Computed values

Calculations on C25H24AgN8O3P (P1) with r²SCAN+rVV10 yield a cell volume per atom of 10 Å3/atom.